Relaxed structures from a DFT study of interstitial H near the interface of amorphous Al2O3 on amorphous Si3N4

They can include metastable forms and reference structures, such as a clean host or a free molecule. Learned potentials proposed many of the starting structures, and made any amorphous part.

A periodic cell (Al52HN72O78Si54, charge +1), relaxed in r2SCAN:
257
Lattice="11 0 0 0 11 0 0 0 22.616" pbc="T T T"
Si 0.861 6.196 0.149
Si 5.824 1.129 0.221
N 6.601 2.669 0.212
O 0.094 4.737 0.213
N 4.51 4.833 0.261
N 10.722 1.92 0.408
N 0.111 10.227 0.432
O 10.985 7.52 0.486
Si 10.111 8.889 0.701
Al 1.99 9.883 0.75
N 2.272 3.22 0.775
Si 5.979 4.183 0.758
Al 8.788 2.358 0.954
O 8.587 0.552 1.08
Si 3.164 1.741 1.067
N 2.185 6.032 1.176
N 1.964 0.606 1.307
Si 3.133 4.611 1.278
Si 3.296 7.31 1.419
N 6.879 9.117 1.394
Si 0.3 0.651 1.512
N 8.761 6.031 1.65
N 6.057 0.56 1.797
N 2.475 8.676 2.021
Si 7.492 10.693 1.984
N 9.479 8.992 2.249
N 6.418 4.649 2.334
N 4.684 6.983 2.393
N 4.037 1.876 2.537
Si 5.848 8.328 2.545
Si 8.653 7.478 2.618
N 8.828 3.155 2.668
Si 8.136 4.733 2.656
Si 4.878 0.391 3.047
N 3.661 4.481 2.967
N 10.92 0.313 3.143
N 4.823 9.57 3.144
Si 5.086 5.442 3.171
N 7.093 7.462 3.353
Si 3.176 9.281 3.466
Si 9.693 10.126 3.585
N 8.087 10.782 3.628
Si 3.366 2.934 3.714
N 2.846 10.949 3.891
N 1.683 2.501 3.968
N 9.525 7.21 4.019
Si 1.327 0.836 4.061
N 0.378 4.923 4.109
Si 8.86 3.102 4.428
N 8.423 4.973 4.435
N 5.61 0.726 4.54
Si 10.168 5.817 4.676
Si 7.22 6.418 4.72
N 5.683 5.628 4.79
Si 7.214 0.439 4.967
Si 0.711 3.568 4.972
N 2.731 8.793 5.118
N 10.037 9.501 5.159
N 7.679 2.197 5.281
N 4.025 2.8 5.342
N 10.236 2.792 5.485
Si 9.348 7.959 5.56
Si 2.721 10.495 5.593
N 1.166 0.241 5.688
Si 4.898 1.4 5.894
N 7.647 7.468 5.992
N 10.261 6.673 6.205
N 7.206 10.312 6.338
Si 5.188 5.529 6.42
Si 10.877 10.415 6.36
N 1.494 3.724 6.513
Si 2.938 7.829 6.483
N 3.821 0.284 6.611
Si 3.166 3.446 6.691
N 4.626 7.244 6.706
Si 7.184 2.918 6.796
N 9.738 0.507 7.044
N 3.777 4.961 7.061
Si 7.193 8.667 7.08
N 6.053 1.656 7.181
Si 10.039 2.168 7.164
N 6.282 4.393 7.256
N 1.834 6.735 7.257
Si 8.359 10.7 7.546
Si 0.151 6.498 7.582
N 0.443 9.419 7.631
N 8.774 9.009 7.7
N 8.628 2.894 7.811
N 3.189 8.981 7.838
N 3.495 2.527 8.122
Si 0.879 3.916 8.14
Si 3.527 0.834 8.207
Si 4.559 7.997 8.229
Si 2.925 5.836 8.261
N 0.256 2.37 8.475
N 10.694 5.06 8.48
N 6.181 8.432 8.56
Si 10.155 8.861 8.632
Si 1.827 9.646 8.633
N 2.053 0.314 8.82
Si 6.273 1.136 8.821
Si 6.044 4.084 9.033
N 10.64 7.355 8.982
N 7.623 0.07 9.056
N 2.147 4.589 9.085
N 4.776 0.485 9.356
N 3.826 6.888 9.398
Si 8.303 3.264 9.47
N 6.71 2.572 9.577
Si 3.273 3.425 9.597
N 7.515 4.839 9.572
Si 1.192 1.529 9.677
N 4.673 4.316 10.009
Si 10.6 6.018 9.96
N 9.934 9.796 9.993
Si 6.206 8.454 10.293
N 1.615 9.147 10.273
Si 8.402 10.35 10.436
N 2.355 2.433 10.631
Al 3.079 8.126 10.699
N 9.366 3.088 10.813
Si 7.664 5.75 10.905
O 6.305 6.766 10.858
N 4.719 9.12 10.881
Si 4.608 10.865 10.92
N 0.297 0.84 10.991
O 9.248 6.107 10.981
Si 0.318 10.049 10.971
Al 4.572 5.816 11.051
O 0.752 5.933 11.065
N 7.494 9.062 11.198
Si 9.865 1.622 11.566
N 8.682 0.451 11.679
O 3.292 0.089 11.966
O 3.456 6.935 11.97
N 5.705 0.474 12.083
Al 2.653 1.755 12.312
Al 9.252 4.085 12.373
O 7.647 4.984 12.444
O 0.034 9.601 12.459
O 4.968 5.166 12.799
Al 0.957 5.807 12.765
Al 7.365 0.322 12.872
Al 7.302 8.48 12.973
O 3.989 2.786 13.052
O 9.869 2.364 13.188
O 10.562 4.757 13.275
Al 4.694 10.282 13.325
Al 5.381 1.81 13.363
O 1.978 4.434 13.35
Al 4.298 7.307 13.503
O 6.157 7.263 13.494
O 1.456 1.698 13.733
O 1.185 7.197 13.708
Al 9.949 9.745 13.725
Al 6.481 5.499 13.811
O 8.887 8.285 13.801
O 7.101 1.801 13.908
Al 0.594 3.358 13.897
Al 3.677 4.403 13.915
O 6.62 9.881 13.875
O 3.957 8.913 14.015
O 8.756 10.925 14.256
O 4.493 0.648 14.428
Al 8.809 1.727 14.825
O 3.816 6.169 14.772
O 0.299 9.867 14.928
Al 0.872 8.185 15.01
Al 1.013 0.547 15.063
O 7.859 5.97 15.078
O 5.951 4.275 15.154
Al 8.812 7.421 15.386
O 8.747 3.417 15.51
Al 7.461 10.277 15.533
O 3.385 3.663 15.648
O 10.508 1.254 15.716
O 0.538 3.561 15.679
O 10.523 7.389 15.954
O 2.388 0.129 16.149
Al 4.273 0.311 16.108
Al 7.467 4.567 16.171
Al 3.085 6.724 16.232
O 2.184 8.258 16.201
O 8.092 8.78 16.314
O 8.148 0.859 16.428
O 5.994 10.692 16.423
Al 4.94 3.457 16.504
O 1.742 5.663 16.591
Al 10.067 3.565 16.667
Al 1.963 3.91 16.671
O 4.838 1.742 16.942
H 4.452 9.081 17.031
Al 0.157 6.282 17.187
Al 2.229 9.697 17.233
Al 6.613 1.317 17.294
O 6.792 3.178 17.347
Al 9.913 0.8 17.353
O 9.775 5.181 17.351
O 4.039 9.832 17.491
O 6.81 5.657 17.557
O 4.17 6.857 17.623
O 9.59 2.473 17.985
O 9.599 10.17 18.03
O 4.534 4.173 18.088
Al 5.874 6.947 18.235
Al 8.243 8.949 18.185
O 0.5 0.788 18.333
O 1.484 3.412 18.297
O 6.351 8.604 18.264
O 1.371 9.283 18.64
Al 6.301 4.316 18.745
Al 5.516 10.1 18.738
O 6.715 0.408 18.844
O 0.822 6.444 18.796
O 8.959 7.426 18.79
Al 3.663 6.205 19.269
Al 10.983 10.29 19.296
Al 1.458 1.915 19.406
Al 9.165 5.754 19.359
Al 9.214 3.14 19.552
O 7.905 4.447 19.595
O 3.248 1.776 19.671
Al 4.002 3.359 19.651
O 10.338 4.475 19.77
O 5.378 6.138 19.814
Al 1.091 4.81 19.924
Al 1.268 7.8 19.885
O 2.934 4.787 19.971
O 3.09 7.702 19.982
O 8.002 9.454 20.011
O 4.456 10.172 20.11
O 5.687 3.401 20.18
Al 7.915 0.285 20.319
O 9.791 0.257 20.441
O 8.108 2.073 20.378
O 10.844 8.769 20.388
Al 9.187 8.177 20.584
O 1.38 0.517 20.686
O 1.029 3.131 20.906
Al 3.286 0.354 20.965
O 9.059 6.449 21.066
Al 7.207 3.401 21.222
O 1.131 6.318 21.154
Al 4.079 8.692 21.17
O 5.896 8.111 21.423
Al 10.922 0.516 21.707
O 6.729 0.038 21.773
Al 5.317 6.327 21.857
O 2.853 9.757 21.872
O 6.826 5.258 22.2
Al 7.027 9.227 22.209
O 8.782 3.729 22.26
O 8.842 8.797 22.254
N 4.177 1.204 22.387
Al 8.707 5.482 22.514
O 3.922 7.449 22.494
Si 0.775 3.249 22.569

A periodic cell (Al52HN72O78Si54, net moment 1 μB), relaxed in r2SCAN:
257
Lattice="11 0 0 0 11 0 0 0 22.616" pbc="T T T"
Si 5.819 1.127 0.175
N 6.605 2.651 0.248
O 0.106 4.736 0.235
Si 0.875 6.196 0.155
N 4.524 4.816 0.303
N 10.752 1.921 0.422
N 0.124 10.233 0.45
O 0.016 7.523 0.556
Si 10.134 8.889 0.713
Al 2.01 9.879 0.735
N 2.281 3.209 0.791
Si 5.998 4.18 0.773
Al 8.837 2.383 0.95
O 8.603 0.593 1.094
Si 3.177 1.736 1.058
N 2.189 6.016 1.203
N 1.996 0.591 1.348
Si 3.141 4.601 1.288
N 6.801 9.262 1.345
Si 3.304 7.297 1.396
Si 0.33 0.652 1.514
N 8.799 6.02 1.663
N 6.018 0.462 1.775
N 2.488 8.669 2.017
Si 7.556 10.736 2.003
N 9.431 9.023 2.244
N 6.44 4.644 2.356
N 4.697 6.984 2.387
N 4.078 1.869 2.534
Si 5.842 8.326 2.54
Si 8.727 7.453 2.63
N 8.849 3.155 2.683
Si 8.156 4.731 2.662
N 3.675 4.478 2.983
N 10.947 0.307 3.147
Si 4.812 0.351 3.095
Si 5.098 5.438 3.164
N 4.827 9.543 3.17
N 7.133 7.492 3.294
Si 3.173 9.246 3.47
Si 9.709 10.141 3.596
N 8.11 10.824 3.641
Si 3.392 2.936 3.718
N 2.907 10.945 3.896
N 1.708 2.496 3.966
N 9.576 7.228 4.031
Si 1.363 0.83 4.051
N 0.388 4.922 4.126
Si 8.873 3.107 4.437
N 8.437 4.995 4.436
N 5.619 0.73 4.538
Si 10.181 5.82 4.696
Si 7.225 6.439 4.688
N 5.694 5.657 4.78
Si 7.221 0.461 4.982
Si 0.726 3.561 4.977
N 2.722 8.785 5.112
N 10.052 9.512 5.158
N 7.681 2.214 5.287
N 4.039 2.796 5.347
N 10.246 2.791 5.489
Si 9.357 7.977 5.582
Si 2.751 10.481 5.611
N 1.196 0.228 5.671
Si 4.91 1.402 5.904
N 7.643 7.497 5.948
N 10.251 6.675 6.222
N 7.216 10.32 6.33
Si 5.199 5.542 6.417
Si 10.895 10.425 6.357
N 1.503 3.716 6.516
Si 2.936 7.821 6.479
N 3.841 0.282 6.623
Si 3.176 3.446 6.696
N 4.629 7.255 6.697
Si 7.189 2.927 6.81
N 9.747 0.511 7.035
N 3.786 4.965 7.046
Si 7.187 8.672 7.068
N 6.065 1.655 7.184
Si 10.043 2.173 7.175
N 1.838 6.722 7.234
N 6.288 4.401 7.255
Si 8.373 10.696 7.54
Si 0.162 6.495 7.585
N 0.449 9.43 7.625
N 8.792 8.995 7.656
N 8.633 2.895 7.819
N 3.179 8.988 7.817
N 3.506 2.529 8.124
Si 0.877 3.921 8.144
Si 3.539 0.836 8.227
Si 4.555 8.009 8.228
Si 2.935 5.837 8.252
N 0.258 2.373 8.474
N 10.69 5.064 8.48
N 6.187 8.431 8.538
Si 10.161 8.859 8.621
Si 1.828 9.652 8.636
N 2.054 0.321 8.817
Si 6.272 1.126 8.83
N 7.623 0.055 9.042
Si 6.049 4.082 9.041
N 10.68 7.366 8.973
N 2.152 4.593 9.072
N 4.78 0.493 9.382
N 3.819 6.891 9.374
Si 8.304 3.262 9.485
N 6.714 2.565 9.574
Si 3.268 3.427 9.6
N 7.52 4.83 9.577
Si 1.187 1.531 9.687
N 4.671 4.314 10.001
Si 10.581 6.037 9.963
N 9.914 9.793 9.973
Si 6.189 8.445 10.283
N 1.605 9.144 10.267
Si 8.383 10.337 10.439
N 2.333 2.453 10.63
Al 3.072 8.117 10.706
N 9.357 3.086 10.828
O 6.292 6.753 10.816
N 4.695 9.112 10.813
Si 7.669 5.762 10.902
O 9.214 6.226 10.925
N 0.27 0.833 10.976
Si 0.299 10.042 10.962
Si 4.577 10.854 10.956
Al 4.58 5.796 11.069
O 0.723 5.912 11.068
N 7.468 9.06 11.195
Si 9.841 1.608 11.57
N 8.645 0.447 11.673
O 3.236 0.121 11.91
O 3.438 6.898 11.944
N 5.665 0.442 12.143
Al 2.638 1.765 12.318
Al 9.211 4.006 12.445
O 7.661 4.989 12.431
O 10.97 9.588 12.432
O 4.968 5.142 12.795
Al 0.933 5.803 12.773
Al 7.348 0.329 12.903
Al 7.285 8.48 12.978
O 3.967 2.773 13.086
O 9.817 2.333 13.191
O 1.972 4.438 13.348
O 10.548 4.726 13.268
Al 5.336 1.784 13.448
O 6.14 7.243 13.399
Al 4.748 10.262 13.438
Al 4.283 7.285 13.486
O 1.416 1.706 13.714
O 1.113 7.213 13.692
Al 9.916 9.747 13.725
Al 6.482 5.505 13.815
O 8.86 8.29 13.803
O 7.075 1.81 13.921
Al 0.611 3.368 13.917
Al 3.67 4.41 13.948
O 3.868 8.896 13.861
O 6.598 9.86 13.912
O 8.718 10.928 14.264
O 4.472 0.618 14.511
O 3.732 6.161 14.729
Al 8.783 1.73 14.861
O 0.258 9.879 14.896
Al 0.867 8.214 15.008
Al 0.982 0.548 15.064
O 7.868 5.979 15.057
O 5.934 4.315 15.152
Al 8.809 7.432 15.392
O 8.731 3.444 15.487
Al 7.443 10.277 15.59
O 10.482 1.261 15.722
O 0.539 3.572 15.689
O 3.391 3.699 15.683
H 5.642 7.739 15.769
O 10.515 7.412 15.95
O 2.318 0.15 16.13
Al 4.238 0.306 16.238
Al 7.441 4.6 16.207
Al 3.064 6.766 16.214
O 2.18 8.298 16.179
O 8.144 0.895 16.448
O 8.117 8.783 16.35
O 6.011 10.74 16.468
Al 4.962 3.514 16.563
Al 10.049 3.601 16.645
O 1.711 5.696 16.59
Al 1.962 3.946 16.692
O 4.848 1.804 16.951
Al 0.141 6.317 17.19
Al 6.603 1.379 17.332
O 9.751 5.212 17.346
Al 5.822 7.278 17.262
Al 2.321 9.716 17.264
Al 9.882 0.822 17.372
O 6.777 3.269 17.374
O 6.753 5.775 17.506
O 4.112 6.827 17.615
O 3.967 10.12 17.603
O 9.573 2.512 17.959
O 4.512 4.248 18.127
O 9.505 10.213 18.113
O 1.465 3.43 18.308
O 6.353 8.617 18.294
Al 8.166 8.948 18.253
O 0.448 0.812 18.378
O 1.321 9.27 18.602
Al 5.421 10.103 18.624
O 0.748 6.456 18.819
O 6.713 0.401 18.854
Al 6.216 4.626 18.869
O 9.002 7.486 18.85
Al 3.795 6.206 19.265
Al 10.963 10.285 19.294
Al 1.457 1.929 19.414
Al 9.186 5.799 19.376
Al 9.166 3.203 19.495
O 7.891 4.529 19.608
O 3.247 1.803 19.69
Al 4.009 3.39 19.666
O 10.33 4.483 19.777
Al 1.097 4.83 19.898
Al 1.293 7.815 19.861
O 2.918 4.819 19.965
O 5.366 5.965 20.006
O 3.112 7.697 19.96
O 5.698 3.386 20.189
O 7.951 9.441 20.175
O 4.531 10.168 20.164
Al 7.903 0.32 20.281
O 8.128 2.107 20.364
O 10.877 8.793 20.443
O 9.769 0.242 20.485
Al 9.226 8.178 20.619
O 1.395 0.526 20.705
Al 3.316 0.338 20.927
O 1.033 3.143 20.916
O 9.1 6.455 21.105
Al 4.103 8.675 21.145
Al 7.192 3.396 21.216
O 1.131 6.337 21.172
O 5.893 8.081 21.489
Al 10.933 0.517 21.702
O 6.744 0.093 21.772
Al 5.316 6.283 21.814
O 2.867 9.747 21.866
Al 7.064 9.265 22.04
O 8.789 3.719 22.288
O 6.848 5.234 22.25
O 8.845 8.748 22.321
N 4.176 1.194 22.383
Al 8.72 5.471 22.518
O 3.893 7.423 22.479
Si 0.792 3.256 22.562

A periodic cell (Al52HN72O78Si54, net moment 1 μB), relaxed in r2SCAN:
257
Lattice="11 0 0 0 11 0 0 0 22.616" pbc="T T T"
Si 0.871 6.194 0.149
Si 5.833 1.132 0.222
N 6.612 2.672 0.218
O 0.1 4.736 0.227
N 4.521 4.835 0.268
N 10.729 1.92 0.412
N 0.119 10.229 0.44
O 0.006 7.519 0.507
Si 10.129 8.886 0.712
N 2.277 3.22 0.779
Si 5.99 4.187 0.759
Al 1.997 9.889 0.752
Al 8.794 2.358 0.954
O 8.602 0.553 1.094
Si 3.168 1.74 1.069
N 2.193 6.029 1.182
N 1.969 0.608 1.326
Si 3.141 4.61 1.277
Si 3.3 7.312 1.417
N 6.887 9.125 1.381
Si 0.302 0.652 1.512
N 8.768 6.031 1.659
N 6.069 0.572 1.804
N 2.477 8.677 2.026
Si 7.497 10.693 1.98
N 6.423 4.651 2.34
N 9.492 8.99 2.259
N 4.686 6.989 2.397
N 4.04 1.878 2.543
Si 5.852 8.337 2.53
Si 8.653 7.482 2.619
N 8.83 3.155 2.674
Si 8.14 4.734 2.659
Si 4.888 0.398 3.044
N 3.665 4.483 2.971
N 10.919 0.318 3.146
N 4.826 9.578 3.136
Si 5.089 5.447 3.17
N 7.091 7.471 3.35
Si 3.179 9.287 3.465
Si 9.694 10.128 3.586
N 8.087 10.78 3.631
Si 3.366 2.937 3.716
N 2.844 10.952 3.897
N 1.681 2.506 3.972
N 9.509 7.212 4.031
Si 1.327 0.839 4.059
N 0.375 4.931 4.121
Si 8.857 3.102 4.432
N 8.423 4.973 4.441
N 5.608 0.725 4.546
Si 10.159 5.82 4.684
Si 7.221 6.425 4.715
N 5.685 5.631 4.791
Si 7.213 0.437 4.967
Si 0.708 3.571 4.976
N 2.734 8.798 5.118
N 10.037 9.504 5.161
N 7.676 2.196 5.287
N 4.021 2.797 5.347
N 10.232 2.795 5.49
Si 9.34 7.967 5.571
Si 2.718 10.499 5.595
N 1.164 0.249 5.689
Si 4.894 1.397 5.899
N 7.638 7.469 5.993
N 10.255 6.678 6.212
N 7.201 10.31 6.337
Si 5.189 5.53 6.421
Si 10.876 10.421 6.359
N 1.489 3.727 6.519
Si 2.938 7.832 6.481
N 3.817 0.284 6.62
Si 3.161 3.445 6.694
N 4.624 7.245 6.707
Si 7.179 2.915 6.803
N 9.732 0.509 7.045
N 3.776 4.96 7.058
Si 7.184 8.666 7.08
N 6.048 1.653 7.187
Si 10.033 2.171 7.169
N 1.834 6.733 7.246
N 6.278 4.391 7.261
Si 8.355 10.697 7.544
Si 0.154 6.501 7.581
N 0.441 9.428 7.629
N 8.774 9.004 7.686
N 8.623 2.893 7.819
N 3.183 8.982 7.838
N 3.489 2.528 8.127
Si 0.869 3.922 8.145
Si 3.524 0.835 8.218
Si 4.554 7.999 8.233
Si 2.923 5.837 8.255
N 0.249 2.375 8.478
N 10.684 5.067 8.482
N 6.178 8.428 8.558
Si 10.153 8.863 8.625
Si 1.822 9.65 8.635
N 2.047 0.318 8.824
Si 6.263 1.129 8.828
Si 6.04 4.077 9.039
N 10.662 7.366 8.977
N 7.611 0.059 9.051
N 2.142 4.595 9.083
N 4.768 0.489 9.374
N 3.819 6.885 9.391
Si 8.297 3.261 9.48
N 6.706 2.564 9.581
Si 3.261 3.426 9.6
N 7.508 4.832 9.581
Si 1.182 1.532 9.684
N 4.666 4.309 10.01
Si 10.58 6.035 9.963
N 9.917 9.797 9.982
Si 6.192 8.45 10.294
N 1.605 9.147 10.272
Si 8.386 10.342 10.436
N 2.337 2.444 10.635
Al 3.068 8.122 10.702
N 9.357 3.09 10.823
O 6.29 6.758 10.85
Si 7.661 5.756 10.907
O 9.217 6.19 10.947
N 4.702 9.114 10.855
Si 4.586 10.86 10.943
N 0.276 0.837 10.984
Al 4.564 5.809 11.045
Si 0.302 10.046 10.964
O 0.723 5.929 11.073
N 7.479 9.057 11.2
Si 9.845 1.614 11.566
N 8.652 0.454 11.669
O 3.259 0.104 11.945
O 3.43 6.908 11.951
N 5.679 0.455 12.119
Al 2.645 1.761 12.318
Al 9.226 4.028 12.424
O 7.655 4.984 12.444
O 10.99 9.589 12.439
O 4.959 5.176 12.806
Al 0.938 5.816 12.775
Al 7.354 0.323 12.889
Al 7.3 8.473 12.979
O 3.982 2.777 13.081
O 9.828 2.345 13.189
O 1.976 4.448 13.35
O 10.553 4.738 13.273
Al 5.348 1.775 13.432
Al 4.726 10.259 13.381
O 6.159 7.248 13.474
Al 4.298 7.254 13.481
O 1.428 1.711 13.715
O 1.143 7.211 13.714
Al 9.933 9.729 13.728
Al 6.489 5.496 13.822
O 8.874 8.274 13.809
O 7.084 1.797 13.924
Al 0.61 3.37 13.914
Al 3.668 4.407 13.937
O 3.914 8.871 13.911
O 6.609 9.862 13.888
O 8.738 10.919 14.251
O 4.478 0.601 14.482
Al 8.801 1.722 14.845
O 3.793 6.161 14.773
O 0.269 9.869 14.907
Al 0.881 8.206 15.032
Al 0.994 0.543 15.054
O 7.862 5.974 15.083
O 5.954 4.287 15.158
Al 8.814 7.425 15.407
O 8.746 3.43 15.498
Al 7.463 10.269 15.558
O 10.498 1.266 15.711
O 0.546 3.577 15.69
O 3.383 3.678 15.657
H 5.08 8.321 15.722
O 10.525 7.401 15.964
O 2.335 0.138 16.109
Al 4.253 0.272 16.203
Al 7.465 4.578 16.191
Al 3.11 6.779 16.244
O 2.196 8.293 16.205
O 8.1 8.778 16.334
O 8.162 0.874 16.434
O 6.025 10.703 16.441
Al 4.944 3.472 16.509
O 1.753 5.693 16.587
Al 10.066 3.581 16.66
Al 1.972 3.94 16.687
O 4.875 1.771 16.896
Al 0.17 6.298 17.191
Al 6.615 1.319 17.298
Al 2.326 9.73 17.275
Al 9.909 0.809 17.358
O 6.815 3.203 17.365
O 9.78 5.196 17.351
O 6.795 5.683 17.56
O 3.976 10.13 17.604
O 4.136 6.809 17.668
O 9.593 2.49 17.976
O 4.538 4.161 18.101
O 9.563 10.189 18.056
Al 5.838 6.982 18.212
Al 8.203 8.959 18.222
O 1.492 3.427 18.311
O 6.356 8.616 18.308
O 0.484 0.802 18.352
O 1.342 9.268 18.613
Al 5.412 10.108 18.642
O 6.701 0.393 18.844
Al 6.297 4.347 18.758
O 0.82 6.439 18.808
O 8.968 7.444 18.813
Al 3.66 6.206 19.304
Al 10.975 10.285 19.286
Al 1.468 1.911 19.414
Al 9.174 5.767 19.366
Al 9.209 3.15 19.54
O 7.908 4.466 19.604
O 3.257 1.782 19.687
Al 4.011 3.36 19.66
O 10.339 4.475 19.772
O 5.382 6.137 19.825
Al 1.095 4.807 19.921
Al 1.274 7.82 19.868
O 2.94 4.782 19.996
O 3.09 7.711 20.002
O 8.002 9.447 20.076
O 5.694 3.416 20.195
O 4.518 10.165 20.17
Al 7.892 0.288 20.301
O 9.785 0.26 20.449
O 8.108 2.081 20.37
O 10.857 8.778 20.408
Al 9.205 8.178 20.6
O 1.394 0.52 20.698
O 1.028 3.133 20.913
Al 3.317 0.342 20.958
O 9.08 6.448 21.08
Al 7.214 3.405 21.222
O 1.134 6.314 21.158
Al 4.101 8.7 21.178
O 5.915 8.086 21.453
Al 10.928 0.512 21.701
O 6.744 0.056 21.79
Al 5.333 6.331 21.85
O 2.861 9.758 21.884
O 6.838 5.258 22.211
Al 7.052 9.233 22.177
O 8.791 3.728 22.269
O 8.862 8.777 22.279
N 4.185 1.204 22.397
Al 8.72 5.481 22.52
O 3.926 7.45 22.499
Si 0.78 3.249 22.571
